r2SCAN molecular dynamics gives the recoil ejection of O from the surface of rearranged form of bare monoclinic HfO2(001) (single trajectory, topmost O bonded to 2 Hf atoms of the slab and given 10.43 eV of kinetic energy along the outward normal, 1.06 nm² supercell, T = 0 K) a potential energy change at 68.89 fs of 9.57 eV.

r2SCAN molecular dynamics gives one impact of a neutral 15 eV He atom on pristine W(100) (normal impact, in-plane distance from the aim point 0.55 Å for outermost-layer W and 1.49 Å for W at depth 1.5 Å, sample at 0 K, depths referenced to the topmost host atom, negative outward) (remark: one trajectory, not a mean) a potential energy change at 74.6 fs of 0.64 eV.